Simulation summary

crystal & space group & theory & remark & electron effective mass [electron masses] \\
\hline
ZnSnSbP & Cc & N12 & doubtful: the gap is so narrow that the bands may be inverted & 0.04 \\
ordered Hg$_{0.5}$Zn$_{0.5}$S & Cm & PBEsol+U & - & 0.09 \\
Tl$_{2}$Se$_{5}$ & I4/m & PBEsol+D3(BJ) & doubtful & 0.20 \\
In2CH2 & P-3m1 & HSE & - & 0.19 \\
B$_{5}$N$_{2}$P$_{2}$As & R3m & r2SCAN+SOC & - & 0.44 \\
Sn$_{2}$AcKSe$_{4}$ & I4/mmm & TASK & - & 0.15 \\
ordered AgAuBr$_{1.5}$Cl$_{2.5}$ & P1 & r2SCAN+D3(BJ) & - & 1.01 \\
CaMgSi & F-43m & HSE12s & - & 0.33 \\
ordered Ba$_{0.5}$Sr$_{0.5}$CuSF & P4mm & r²SCAN & - & 0.52 \\
AuK$_{2}$H & R$\bar{3}$m & GGA-PBEsol & - & 0.41 \\
ordered Cd$_{0.2}$Zn$_{0.8}$Te & R3m & LDA & - & 0.06 \\
CdGeIn4O8 & R3m & rMS-RPBEl & - & 0.87 \\